Computed values

Formula; Case; Functional; Remark; Tensile (+) or compressive (−) surface stress along the cell's 8.81 Å axis [N/m]; Surface stress f⊥ (perpendicular to the 8.81 Å cell edge, positive for tension) [N/m]; Absolute off-diagonal component of the surface stress tensor, with one axis along the 8.81 Å cell edge [N/m]
a free-standing (101) film of 6 cation layers cut from rutile (P42/mnm) GeO2; 2×1 cell, with 5 HF taken up on each face per 46 Å² cell; r2SCAN+rVV10; not checked against measurements; -1.44; -1.53; 0.34